DFT results

harmonic transition-state theory on r2SCAN+rVV10//rev-vdW-DF2 run on HBr decomposition (HBr* → Br* + H*) over N-modified Mo(110) with 8.0 N adatoms per nm², supercell area of 1.12 nm² (remark: the same calculation in rev-vdW-DF2 missed its lab check on clean surfaces' barriers; the layer rearranges into a higher form than its reference, and a lower one may exist; the barrier may be far too high, as the top wasn't joined to the reactant; no saddle, as the path falls straight to the products) finished: 200 °C forward rate constant, log10(k/s⁻¹) = 8.6, 300 °C forward rate constant, log10(k/s⁻¹) = 9.5, 400 °C forward rate constant, log10(k/s⁻¹) = 10.1, common logarithm of the rate constant of the back reaction in s⁻¹ per site, at 300 °C and unit coverages = -1.8
r²SCAN run on CuAl2 (I4/mcm), Si on Al's site (remark: not checked against measurements) finished: dissolution energy of Si with elemental bulk Si and Al as reference states = 0.53 eV
RPBE//rev-vdW-DF2 run on reaction Ru(acac)(CO)2* → Ru(CO)2* + acac* on Al-terminated RuAl(100), acac: acetylacetonate (remark: this method puts whole depositions too far uphill) finished: ΔE_r (each adsorbed species calculated separately) = -0.36 eV
r2SCAN+rVV10 run on bare TiN(100), surface N atom (bonded to 5 Ti, and to Mo of the adsorbate; 0.1 Å below the adsorbate-free surface's top heavy atom) beside intact adsorbed MoO2Cl2, coverage 0.86 per nm² finished: minimum bond distance r_min(N–Ti) = 1.98 Å, maximum N–Ti bond length = 2.17 Å, N–Mo bond length to the adsorbate = 2.02 Å
HSE06-D3(BJ)//r2SCAN+rVV10 run on silicon (100) surface, 2×1 dimer reconstruction, with one chlorine atom on each dimer atom, reaction Ru(dmbd)(CO)3 → Ru(dmbd)(CO)2* + CO (Ru(dmbd)(CO)3 = tricarbonyl(2,3-dimethylbutadiene)ruthenium), surface cell area 1.18 nm² (remark: r2SCAN+rVV10 missed its lab check on barriers; the saddle may be that of another motion) finished: activation energy from the adsorbed state = 1.80 eV, ΔE_TS (vs. separated reactants) = 1.24 eV
HSE06 on r2SCAN geometries run on amorphous InGaZnO4 (cooled at 270 K/ps), O atom (bonded to 2 In and 2 Zn; 3.33 Å from the defect) at an O vacancy holding one H (charge -1; as H on metal; the missing O was bonded to 2 In and 2 Ga; nearest metals Ga at 2.1 Å, In at 2.4 Å, Ga at 2.4 Å, In at 2.8 Å and In at 3.2 Å) (remark: such values missed their lab check; a learned potential made the glass; it may ionize in a larger cell; metals trap two of the electrons, and in HSE06 such forms are almost never as stable as charge +1; includes a lasting rearrangement of the glass) finished: ¹⁷O quadrupolar coupling constant C_Q = -3.38 MHz
r2SCAN (VASP) run on Ru (Fm-3m), Pd on Ru's site at the intrinsic stacking fault on (111), relative to its site in the bulk (remark: not checked against measurements) finished: E_seg (hexagonal stacking, 1.1 Å from the fault midplane) = 0.441 eV, site energy ΔE in a cubic (ABC) stacking environment, 3.2 Å from the central plane of the planar defect = 0.089 eV, site energy ΔE in a cubic (ABC) stacking environment, 5.4 Å from the central plane of the planar defect = -0.050 eV, site energy ΔE in a cubic (ABC) stacking environment, 9.8 Å from the central plane of the planar defect = -0.016 eV
DD-r2SCAN run on monoclinic hafnia (P21/c, No. 14), Hg incorporated on the Hf sublattice, net magnetization 1 μB (q = -1), 0 μB (q = -2) (remark: such values missed their lab check) finished: emission linewidth at 0 K for electron capture by the -1 charge state = 0.48 eV
HSE06//r2SCAN+rVV10 run on rearranged form of amorphous Al2O3 with OH, after replacing 3.6 OH per nm² by Cl, removal of one surface atom as AlCl3(g), 1.11 nm² cell (remark: not checked against measurements; a rebuilt layer, which a real surface needn't reach; an upper bound; one patch of a glass that a learned potential made) finished: E_rem, lowest value among the sites found, any ligands sourced from the surface = 4.61 eV
r2SCAN+rVV10 run on sphalerite zinc telluride, Si incorporated on the Te sublattice (remark: the spin is unsure) finished: unpaired electron number in the q = -1 state = 1, unpaired electron number in the q = -2 state = 0.0, Si site-projected magnetic moment inside the PAW augmentation sphere, defect charge -1 = 0.14 μ_B
r2SCAN+rVV10 run on amorphous SiO2 with 4.1 OH per nm², Cl atom (in a molecule with no bond to the surface; bonded to Si; one of 6 alike) of intact adsorbed Si2Cl6, coverage 0.69 per nm² (remark: one small patch, and a learned potential made the glass; the surface is metastable, as it has a lower form) finished: d_Cl-Si = 2.04 Å, height z (z = 0 at the top heavy atom of the adsorbate-free surface) = 0.7 Å
PBE0-D3(BJ)//ωB97X-D3(BJ) run on gas-phase dissociative ionization e⁻ + EtCOMe → CH3CH2CO⁺ + CH3 + 2 e⁻, parent molecule: 2-butanone finished: thermochemical reaction threshold ΔE(0 K) = 10.36 eV
HSE06-D3(BJ)//r2SCAN+rVV10 run on amorphous Si3N4 with 4.3 NH2 and 4.3 NH per nm², etch step (*N)3SiF + HF(g) + NH3(g) → (*N)2SiF2 + *NH + NH3(g) (HF breaking the Si-N back bond, with NH3 as the proton's relay), at the Si that starts bonded to F at 1.60, N at 1.73, N at 1.76 and N at 1.78 Å, whose 1.73 Å bond breaks, 1.16 nm² cell (remark: one patch of a glass that a learned potential made; one site of one small amorphous model; the surface is metastable, as it has a lower form) finished: computed thin-slab energy gap before the reaction step, taking surface states into account = 4.56 eV, vacuum-aligned HOMO level of the starting slab = -5.57 eV, lowest unoccupied level of the slab relative to the vacuum level before reaction = -1.00 eV
RPBE//rev-vdW-DF2 run on decomposition of surface-bound Ir(cyclo-CCHCHCHCH)(CO)2 to adsorbed Ir(CO)2 and adsorbed cyclo-CCHCHCHCH on iridium (211) (remark: no saddle, and the path may rise further) finished: energy barrier of the proposed pathway from the adsorbed reactant = 0.39 eV
r2SCAN + Kubo-Greenwood on PBEsol geometries run on TiAl (P4/mmm), randomly placed Al vacancies, 5.9 per 100 lattice sites, or 12% of the Al sites, atoms at rest, averaged over directions (remark: not checked against measurements) finished: residual (zero-temperature) resistivity = 45.0 uOhm cm, ρ_res/c (c = defect concentration) = 7.6 μΩ cm per % of sites
r2SCAN+rVV10 run on HfO2:(V,N) in the polar Pca2₁ phase, 6.25% cation-site V and 3.12% anion-site N, stress-free cell, one SQS of composition Hf30V2O62N2, uniform +P to -P reversal, polar ↔ spacer layers (remark: not checked against measurements) finished: ferroelectric switching barrier = 64.1 meV per formula unit, energy of the switched state relative to the initial state, with the dopant sites unchanged = 21.2 meV per formula unit, P_s = ΔP/2 along the c axis = 48.1 μC/cm²
rev-vdW-DF2 run on reaction TiCl2* + H* → TiCl* + HCl* on Si/Ti-terminated C54-TiSi2(131) (axes a < b < c) (remark: freeing the products takes more than this barrier; the saddle is mainly another motion than the bond's breaking; a reactant or product has no intact minimum) finished: transition-state Ti–Cl bond length for the bond being broken = 3.90 Å, Cl-H separation at the saddle point for the nascent bond = 1.35 Å, absolute value of the transition-state imaginary frequency, frozen slab = 220 cm-1, net atomic Bader charges summed over the adsorbate in the transition state = 0.16 e, ZPE correction to the forward barrier = -0.04 eV
r²SCAN run on copper (Fm-3m, No. 225), shear displacement of 1/6[11-2] across the (111) slip plane, twinning slip on the layer neighbouring an intrinsic stacking fault (remark: not checked against measurements) finished: unstable stacking fault energy γ_usf relative to the perfect crystal, relaxed only along the fault normal = 213 mJ/m², normalized displacement at the GSFE curve maximum, with atoms relaxed only normal to the fault plane = 0.5, ideal shear strength (atoms relaxed only normal to the slip plane) = 3.50 GPa, generalized stacking fault energy (GSFE) at the end of the slip path, referenced to the perfect crystal, relaxed only normal to the fault plane = 50.9 mJ/m²
LAK on r2SCAN geometries run on amorphous InGaZnO_x (In/Ga/Zn molar ratio 1/1/2), O atom (bonded to 1 Ga and 2 Zn; 2.67 Å from the defect) at an O vacancy holding two H (charge 0; as two H on metals; the missing O was bonded to 1 In and 3 Zn; nearest metals Zn at 1.8 Å, In at 2.1 Å, Zn at 2.1 Å, Zn at 2.6 Å and Zn at 3.5 Å) (remark: such values missed their lab check; a learned potential made the glass) finished: ¹⁷O quadrupolar coupling constant C_Q = 4.47 MHz
r²SCAN run on amorphous ternary oxide containing indium and zinc in a mole ratio of 1 to 3, Zn atom (bonded to 4 O; 3.72 Å from the defect) at an O vacancy (charge +2; the missing O was bonded to 1 In and 3 Zn; nearest metals Zn at 1.9 Å, In at 2.6 Å, Zn at 2.7 Å, Zn at 2.7 Å and Zn at 3.1 Å) (remark: not checked against measurements; a learned potential made the glass; without the cell's charged background, about 0.2 eV higher per unit of positive charge; with the core hole its sign may differ) finished: initial-state chemical shift of the Zn 1s binding energy from its mean in the defect-free film = 0.45 eV, Zn 1s BE shift (initial state only, same atom, defective minus pristine) = 0.28 eV
BEEF-vdW on rescaled rev-vdW-DF2 geometries run on Cu_Pt defect 4.0 Å beneath the Si-terminated (011) surface of PtSi, cell edges b₀ < a₀ < c₀ (remark: the same calculation in rev-vdW-DF2 missed its lab check on pure metals) finished: substitution energy E_sub (Cu on the Pt site, elemental solid reference states) = 1.40 eV
r²SCAN run on amorphous In-Ga-Zn oxide (In:Ga:Zn = 2:1:3), 10 O atoms (those within 4 Å of the defect) at an O vacancy (charge +2; the missing O was bonded to 2 In, 1 Ga and 1 Zn; nearest metals In at 2.2 Å, Ga at 2.3 Å, In at 2.3 Å, Zn at 2.9 Å and Zn at 3.4 Å) (remark: not checked against measurements; a learned potential made the glass; includes a lasting rearrangement of the glass; without the cell's charged background, about 0.2 eV higher per unit of positive charge) finished: mean O 1s binding energy shift in the initial-state approximation, relative to the same atoms without the defect = 0.11 eV
RPBE//rev-vdW-DF2 run on the reaction CNH2* → NH2* + C* on Al/Co-terminated CoAl(110) (remark: not checked against measurements) finished: ΔE_r (each adsorbed species calculated separately) = 0.63 eV
rev-vdW-DF2//r2SCAN+rVV10 run on hydroxylated monoclinic ZrO2(-111), with 4.5 bridging OH per nm², reaction [C2H5O]* + Ru(EtCp)2 → EtCp* + [C2H5O]Ru(EtCp) (Ru(EtCp)2 = bis(ethylcyclopentadienyl)ruthenium) at a full inhibitor layer of ethanol (bound by EtOH + OH* → C2H5O* + H2O; 4.5 per nm²), less one molecule per cell,, 1.33 nm² cell (remark: not checked against measurements; the separated products may be too high) finished: reaction energy between isolated reactants and isolated products = 2.95 eV
PBE0-D3(BJ)//ωB97X-D3(BJ) run on the gas-phase dissociative electron attachment e⁻ + MoHCl3 → MoCl3 + H⁻ (remark: not checked against measurements) finished: thermochemical reaction threshold ΔE(0 K) = 1.73 eV
HSE06 run on zinc-blende SiGe (F-43m), Hg on Si's site, an ordered alloy, net spin 1 μB at charge -1 and 0 μB at charge -2 (remark: such values missed their lab check) finished: E(q = -1, R_eq of q = -2) − E(q = -1, R_eq of q = -1) = 0.10 eV, S_HR in charge state -1, from the geometry of charge state -2 = 6.6, 1D effective phonon energy ħΩ, charge -1, -1/-2 CCD = 15 meV, E(q = -2, R_eq of q = -1) − E(q = -2, R_eq of q = -2) = 0.14 eV, S_HR in charge state -2, from the geometry of charge state -1 = 8.1, 1D effective phonon energy ħΩ, charge -2, -1/-2 CCD = 17 meV
ωB97X-D3(BJ) run on transition state of the gas-phase silylation Al(CH3CH(CH3)O)(CH3)2 + Si2H6 → Al(SiH3)(CH3)2 + SiH3OCH(CH3)2, reaction path with 2S+1 = 1 finished: r(Al–O) for the bond being broken = 1.83 Å, Mayer bond order of the breaking Al–O bond = 0.61, r_Si–Si (bond being broken) = 2.53 Å, breaking Si···Si Mayer bond order = 0.71, r_Al–Si (forming bond) = 2.55 Å, BO_Mayer(Al–Si) of the forming bond = 0.39
scalar-relativistic CCSD(T) run on Sr–Bi pair (neutral atoms, isolated), lowest electronic state found, head-on collision, vs. center-of-mass energy (remark: not checked against measurements; lacks spin-orbit coupling, which matters here) finished: distance of closest approach at 3 eV = 2.263 Å, distance of closest approach at 10 eV = 1.938 Å, distance of closest approach at 30 eV = 1.622 Å, distance of closest approach at 100 eV = 1.283 Å
scalar-relativistic PBE0 run on an isolated pair of neutral Al and Kr atoms, lowest electronic state found, relative to the separate atoms (remark: not checked against measurements) finished: pair interaction energy at an interatomic distance of 3 Å = 0.078 eV, pair interaction energy at an interatomic distance of 3.25 Å = 0.014 eV
vdW-DF2 run on HF adsorbed on bare Rh(111), coverage 1.01 per nm², intact (remark: the same calculation in r2SCAN+rVV10 missed its lab check) finished: binding energy to the surface (negative if bound) = -0.17 eV
r2SCAN-D4//ωB97X-D3(BJ) run on unimolecular decomposition of Co(O)H2(g) to Co(O)H(g) and H(g) (remark: not checked against measurements; the double hybrid and the other functionals disagree; a species has a lower, rearranged form; the neutral has a lower form) finished: BDE at 0 K = 1.84 eV
r2SCAN+rVV10 run on layered hexagonal AlN (layers constrained to be planar) with 33.3% of all cations replaced by Sc, exclusively in alternate basal planes, fully relaxed Al32Sc16N48 supercell (remark: the same calculation in HSE06 missed its lab check) finished: computed E_g (counting any defect levels) = 2.50 eV